First-principles data

We ran phonons at Γ and the response to a field (r2SCAN+rVV10) on RhSnS (P2₁/c) and found that its εs (AMSET input) is 33.1 and its effective polar optical phonon energy is 27 meV.